DFT results

With GAM, we obtain for Hf$_{6}$SiGe$_{5}$ (C2) a density of states within about 0.4 eV of the Fermi energy of 0.316 states/eV per atom.

Calculations on SnAt$_{2}$ (R$\bar{3}$m) (constrained to the PbAt$_{2}$ lattice) with HSE06 hybrid DFT yield a computed band gap of 1.65 eV.

Calculations on C$_{16}$H$_{10}$CdN$_{4}$O$_{2}$ (P$\bar{1}$) with r2SCAN+D3(BJ) yield a directionally averaged hole effective mass (harmonic mean) of 2.264 m₀.

Calculations on Nb3Pt3Ge2Si (P-62m) with rVV10 (remark: doubtful: it includes the strain energy of another functional's geometry) yield a ΔH$_{f}$ of -0.42 eV/atom.

Calculations on antiperovskite CuFe$_{3}$N with rSCAN yield a mean atomic volume of 10.9 Å³/atom.

Calculations on Be$_{2}$Hg$_{2}$MgSe$_{5}$ (I$\bar{4}$m2) with GW (G₀W₀@PBEsol) yield a computed band gap of 1.58 eV.

Calculations on FeP$_{2}$S$_{4}$ (C2/m) with RPA@PBEsol (remark: doubtful: it includes the strain energy of another functional's geometry) yield a ΔH$_{f}$ of -0.06 eV/atom.

Calculations on Pd$_{5}$V (Cmmm) (-2.4% biaxial (100) strain at constant perpendicular cell length) with SOGGA yield a computed band gap of 0.00 eV.

With DFT (PBEsol), we obtain for InMnRh$_{2}$ (P4/mmm) (↑↑↓) a maximum local spin moment of 3.593 Bohr magnetons, an E − E(FM start) of 31.69 meV per Mn atom, a density of states within about 0.4 eV of the Fermi energy of 0.668 states/eV per atom and a spin polarization ratio near the Fermi energy of 19.15 %.

With DFT (PBEsol), we obtain for Ga$_{5}$N$_{2}$P$_{2}$As (C2) (C2 ordering) (remark: doubtful: it relaxed to a cell whose proportions differ from the given one's by over 8%) a computed band gap of 0.50 eV.

Calculations on NiCo$_{3}$Mn$_{4}$ (P4/mmm) with DFT-LDA yield a net magnetization of 2.00 μB per atom.

Calculations on C$_{6}$H$_{14}$N$_{4}$O$_{6}$ (P2$_{1}$/c) (biaxial ε$_{∥}$ = +4.5%, (100) plane) with HSE06+D3 yield a computed E$_{g}$^dir of 4.786 eV, a directionally averaged hole effective mass (harmonic mean) of 5.798 m₀, an elastic strain energy of 1.775 meV atom⁻¹ and a mean in-plane stress (negative in compression) of 0.771 GPa.

Calculations on Pb$_{2}$BaTe$_{3}$ (P$\bar{3}$m1) with AM05 yield a computed E$_{g}$^dir of 1.244 eV.

Calculations on BaZnPb2 (I4/mmm) (+1% uniaxial strain along [110]) with MACE-MPA-0 (machine-learned potential) yield an elastic strain energy of 0.293 meV atom⁻¹ and an axial stress under uniaxial loading (tensile positive) of 0.298 GPa.

Calculations on Ta$_{8}$Nb (I4/mmm) with PET-OMat-S (machine-learned potential) yield an incompressibility of 186 GPa.

With r2SCAN meta-GGA, we obtain for Zr3NiO (Cmcm) (+2.25% biaxial strain in the (010) plane, other dimensions held) an avg. NN distance r$_{NN}$ of 2.399 angstrom, a smallest first-neighbour distance of nickel of 2.688 angstrom and a maximum distance from Ni to its first-shell neighbors of 2.690 angstrom.

Calculations on Pt$_{3}$Ni$_{5}$ (I$\bar{4}$m2) with MACE-MPA-0 (machine-learned potential) yield a Voigt–Reuss–Hill shear modulus of 84.45 GPa, a Young's modulus (Voigt–Reuss–Hill average) of 224.4 GPa, a C$_{11}$ of 285.2 GPa, a C$_{12}$ of 184.1 GPa, a C$_{13}$ of 180.2 GPa and a C$_{33}$ of 304.0 GPa.

Calculations on CsICl$_{6}$ (R$\bar{3}$) (biaxial ε$_{∥}$ = -3%, (0001) plane) with PBEsol+D3(BJ) yield a computed band gap of 1.90 eV.

With DFT (PBEsol), we obtain for Rh$_{3}$Hf$_{2}$ (I4/mmm) a density of states within about 0.2 eV of the Fermi energy of 0.602 states/eV per atom.

Calculations on Ni$_{2}$PtMn (P4/mmm) with WC (remark: doubtful: it includes the strain energy of another functional's geometry) yield a ΔH$_{f}$ of -0.18 eV/atom.

With DFT (PBEsol), we obtain for ordered Al$_{0.5}$Ga$_{0.5}$N (P3m1) (+2.4% [11$\bar{2}$0] uniaxial strain, lateral dimensions fixed) a directionally averaged hole effective mass (harmonic mean) of 0.592 m₀, an elastic strain energy of 7.066 meV atom⁻¹ and an axial stress under uniaxial loading (tensile positive) of 8.653 GPa.

Calculations on ordered Ga$_{2}$SiTe$_{0.5}$Se$_{0.5}$ (I$\bar{4}$) (under an applied pressure of 2 GPa) with HSE12 yield a computed E$_{g}$^dir of 1.708 eV.

With mBJ, we obtain for PdRb$_{2}$H$_{6}$ (Fm$\bar{3}$m) (remark: doubtful) a directionally averaged hole effective mass (harmonic mean) of 4.499 m₀.

With PBEsol+DMFT, we obtain for ZnAuRhTa (I$\bar{4}$m2) a largest paramagnetic-state d-shell local moment at long times of 0.097 Bohr magnetons, a largest instantaneous d-electron local moment of 1.190 Bohr magnetons and a quasiparticle mass enhancement factor m*/m$_{b}$ of 1.041.

With MACE-MPA-0 (machine-learned potential), we obtain for AlIn$_{2}$P$_{2}$As (Cm) a wavenumber of the lowest-lying optical phonon at the Brillouin zone centre (negative if imaginary) of 69.44 1/cm.

With HSE06 hybrid DFT, we obtain for SnZn$_{2}$Au (P4/mmm) (constrained to the AuZn$_{2}$Ag lattice) a computed band gap of 0.00 eV.

Calculations on Ag$_{7}$Ru (I4/mmm) with DFT (PBEsol) yield a computed band gap of 0.00 eV.

With DFT (PBEsol), we obtain for Bi$_{4}$Pt$_{4}$Ti$_{3}$ (I$\bar{4}$2m) (biaxial ε$_{∥}$ = -2%, (100) plane) an elastic strain energy of 7.324 meV atom⁻¹ and a mean in-plane stress (negative in compression) of -2.558 GPa.

Calculations on Al$_{4}$Ga$_{3}$P$_{6}$As (R3m) (biaxial ε$_{∥}$ = +2.4%, (0001) plane) with r2SCAN meta-GGA yield a computed E$_{g}$^dir of 1.689 eV.

Calculations on In$_{2}$K$_{3}$Br$_{5}$ (I4/mmm) (biaxial ε$_{∥}$ = -1.2%, (100) plane) with r2SCAN meta-GGA yield a mean atomic volume of 35.7 Å³/atom.

Calculations on AuIrS$_{4}$ (P2/m) (biaxial ε$_{∥}$ = +0.75%, (001) plane) with r2SCAN meta-GGA yield a directionally averaged hole effective mass (harmonic mean) of 0.646 m₀, an elastic strain energy of 1.348 meV atom⁻¹ and a mean in-plane stress (negative in compression) of 1.507 GPa.

Calculations on orthorhombic iron disulfide with optB88-vdW yield a directionally averaged hole effective mass (harmonic mean) of 0.779 m₀.